Calculated properties

- CaSr2BaSe4 in Cmmm, #65: HSE06 hybrid DFT density 4.480 g/cm³, mean distance to the nearest neighbour 3.088 Å, lattice constant a 8.890 Å, lattice constant b 12.56 Å, lattice constant c 4.438 Å, mean distance from Ba to its 6 nearest neighbours 3.249 Å